{"formula": "hexagonal nickel nitride", "case": "uniaxial strain ∥ [1-100]: +1%", "xc": "HSE", "calculated band-gap energy [eV]": 0.00}